Simulation summary

When the (001) surface of MgCuO2 in I41/amd (4.5 Å film) is calculated with SevenNet-0 (machine-learned potential), the surface energy γ is 0.33 J/m2.

When a slab cut parallel to the (111) plane of indium metal (slab thickness of about 9 Å) is calculated with PBEsol, the unit-cell edge length a is 5.264 angstrom, the ⟨dNN⟩ is 3.158 angstrom and the vertical distance between the top and bottom atoms is 7.116 angstrom.

When a (1 0 0) slab of Ni₂InSb (nickel indium antimonide) in Pmn2₁, no. 31 (7.7 Å thin film) is calculated with PBE, the average DOS within approximately ±0.2 eV of the Fermi level is 0.624 states/eV per atom.

We ran r²SCAN+D3(BJ) on a 2D sheet of MgCd₂Cl₆ (magnesium cadmium chloride) in P3̄1m, no. 162 (layer count 1) and found that its valence band maximum below the vacuum level is 8.35 eV.